At the PBE level, the point defect Ta(Nb) in NbSi2 (space group No. 151) (substitution level 1/9) shows a density of states N(E) averaged over approximately EF ± 0.4 eV of 0.325 states/eV per atom.